First-principles data

formula & symmetry & theory & remark & formation energy referenced to the P4/mmm phases of Sn4SSe2Te and Pb4SSe2Te [meV atom⁻¹] \\
\hline
Sn3PbSSe2Te & I4/mmm & PET-MAD-S 1.6 (machine-learned potential) & doubtful: the cell and its end members may not have kept one structure & 0.769 \\